Calculated properties

removal of SH from gaseous WCl5(SH) to leave WCl5 by CCSD(T)//ωB97X-D3(BJ) (remark: not checked against measurements; some of this molecule's thresholds have a large triples correction) → bond dissociation energy at 0 K 1.42 eV
the gas-phase dissociation MoCpMe2 → MoCpMe + CH3 by CCSD(T)//ωB97X-D3(BJ) (remark: not checked against measurements; a ground state's spin is unsure) → bond dissociation energy at 0 K 2.29 eV
gas-phase dissociation Rh(iPr-amd)(C2H4) → Rh(iPr-amd) + C2H4, iPr-amd: N,N'-diisopropylacetamidinato by ωB97M-V//ωB97X-D3(BJ) (remark: not checked against measurements; a ground state's spin is unsure; spin-contaminated) → bond dissociation energy at 0 K 1.81 eV
gas-phase dissociation Y(OH)(OiPr)2 → Y(OiPr)2 + OH by PBE0-D3(BJ)//ωB97X-D3(BJ) (remark: not checked against measurements) → bond dissociation energy at 0 K 5.04 eV
the gas-phase dissociation MnCp(CO)2(NCMe) → MnCp(CO)(NCMe) + CO, NCMe: acetonitrile by B2GP-PLYP-D3(BJ)//ωB97X-D3(BJ) (remark: not checked against measurements; the double hybrid and the other functionals disagree; a ground state's spin is unsure; spin-contaminated) → bond dissociation energy at 0 K 3.08 eV
gas-phase dissociation ScH(tBu)2 → Sc(tBu)2 + H by B2GP-PLYP-D3(BJ)//ωB97X-D3(BJ) (remark: not checked against measurements) → bond dissociation energy at 0 K 3.19 eV
gas-phase dissociation InMe2(iPr-amd) → InMe(iPr-amd) + CH3, iPr-amd: N,N'-diisopropylacetamidinato by PBE0-D3(BJ)//ωB97X-D3(BJ) (remark: not checked against measurements) → bond dissociation energy at 0 K 2.71 eV
gas-phase dissociation PtHMe(cod) → PtMe(cod) + H, cod: 1,5-cyclooctadiene by ωB97M-V//ωB97X-D3(BJ) (remark: not checked against measurements) → bond dissociation energy at 0 K 3.49 eV
gas-phase dissociation MnCp(CO)2(NCMe) → Mn(CO)2(NCMe) + Cp, NCMe: acetonitrile by PBE0-D3(BJ)//ωB97X-D3(BJ) (remark: not checked against measurements; the double hybrid and the other functionals disagree) → bond dissociation energy at 0 K 3.59 eV
gas-phase dissociation SbCl2(NHtBu) → SbCl(NHtBu) + Cl by ωB97M-V//ωB97X-D3(BJ) (remark: not checked against measurements) → bond dissociation energy at 0 K 3.50 eV
mono-THF adduct Co(CO)2(NO)(thf) dissociating in the gas phase to Co(CO)2(NO) and free tetrahydrofuran, thf: tetrahydrofuran by ωB97M-V//ωB97X-D3(BJ) (remark: not checked against measurements; spin-contaminated) → bond dissociation energy at 0 K 0.75 eV
mono-THF adduct NbF5(thf) dissociating in the gas phase to NbF5 and free tetrahydrofuran, thf: tetrahydrofuran by r²SCAN-D4//ωB97X-D3(BJ) (remark: not checked against measurements) → bond dissociation energy at 0 K 1.13 eV
GaCl2(hmds)(g) → GaCl2(g) + hmds(g), hmds: bis(trimethylsilyl)amido by ωB97M-V//ωB97X-D3(BJ) (remark: not checked against measurements) → bond dissociation energy at 0 K 3.94 eV
gas-phase dissociation TiPh(OMe)3 → TiPh(OMe)2 + OCH3 by B2GP-PLYP-D3(BJ)//ωB97X-D3(BJ) (remark: not checked against measurements) → bond dissociation energy at 0 K 4.44 eV
gas-phase dissociation Mg(NH2)(NHtBu) → Mg(NH2) + NHtBu by B2GP-PLYP-D3(BJ)//ωB97X-D3(BJ) (remark: not checked against measurements) → bond dissociation energy at 0 K 3.32 eV
gas-phase dissociation BMe2(acac) → BMe2 + acac, acac: acetylacetonato by r²SCAN-D4//ωB97X-D3(BJ) (remark: not checked against measurements) → bond dissociation energy at 0 K 5.37 eV
gas-phase dissociation Y(NH2)(OEt)2 → Y(NH2)(OEt) + OEt by B2GP-PLYP-D3(BJ)//ωB97X-D3(BJ) (remark: not checked against measurements; a structure keeps a stray imaginary mode) → bond dissociation energy at 0 K 4.82 eV
the gas-phase dissociation BMe2(NC4H8) → BMe(NC4H8) + CH3, ligand: pyrrolidino by ωB97M-V//ωB97X-D3(BJ) (remark: not checked against measurements) → bond dissociation energy at 0 K 4.48 eV
gas-phase dissociation Pd(MeCp)(allyl) → Pd(MeCp) + allyl by PBE0-D3(BJ)//ωB97X-D3(BJ) (remark: not checked against measurements) → bond dissociation energy at 0 K 2.96 eV
gas-phase dissociation AlMe2(NHtBu) → AlMe(NHtBu) + CH3 by CCSD(T)//ωB97X-D3(BJ) (remark: not checked against measurements) → bond dissociation energy at 0 K 3.55 eV
the gas-phase dissociation Nb(O)Et3 → Nb(O)Et2 + C2H5 by PBE0-D3(BJ)//ωB97X-D3(BJ) (remark: not checked against measurements) → bond dissociation energy at 0 K 2.59 eV
the gas-phase dissociation Y(NH2)(OiPr)2 → Y(NH2)(OiPr) + OiPr by B2GP-PLYP-D3(BJ)//ωB97X-D3(BJ) (remark: not checked against measurements) → bond dissociation energy at 0 K 4.93 eV
gas-phase dissociation Pt(MeCp)Me2(NH2) → Pt(MeCp)Me(NH2) + CH3 by PBE0-D3(BJ)//ωB97X-D3(BJ) (remark: not checked against measurements) → bond dissociation energy at 0 K 1.83 eV
loss of isopropyl from gas-phase Y(iPr)Cl2 to give YCl2 by PBE0-D3(BJ)//ωB97X-D3(BJ) (remark: not checked against measurements) → bond dissociation energy at 0 K 2.50 eV
gas-phase dissociation LaEt2(NH2) → LaEt2 + NH2 by B2GP-PLYP-D3(BJ)//ωB97X-D3(BJ) (remark: not checked against measurements) → bond dissociation energy at 0 K 4.06 eV
removal of CF3 from gaseous P(CF3)2 to leave P(CF3) by CCSD(T)//ωB97X-D3(BJ) (remark: not checked against measurements) → bond dissociation energy at 0 K 2.74 eV
the gas-phase dissociation MgCl(NEt2) → Mg(NEt2) + Cl by CCSD(T)//ωB97X-D3(BJ) (remark: not checked against measurements) → bond dissociation energy at 0 K 4.93 eV